With r²SCAN + a Boltzmann size-effect model, we obtain for CaC2-type YC₂ ((111)-oriented single crystal, current direction [11̄0], completely diffuse boundary scattering at the surfaces) (remark: not checked against measurements; its bulk resistivity comes from a calculation that missed its lab check) a resistivity at 295 K for a film thickness of 5 nm of 25.7 μΩ cm, a resistivity at 295 K for a film thickness of 10 nm of 21.5 μΩ cm and a resistivity at 295 K for a film thickness of 20 nm of 19.4 μΩ cm.
Calculations on delta-Ni₂Al₃ (Fuchs–Sondheimer p = 0, no grain-boundary scattering, averaged over orientations) with r²SCAN + a Boltzmann size-effect model (remark: not checked against measurements; its bulk resistivity comes from a calculation that missed its lab check) yield a resistivity at 295 K for a film thickness of 5 nm of 18.2 μΩ cm, a resistivity at 295 K for a film thickness of 10 nm of 12.2 μΩ cm, a resistivity at 295 K for a film thickness of 20 nm of 8.83 μΩ cm and a resistivity at 295 K for a film thickness of 50 nm of 6.55 μΩ cm.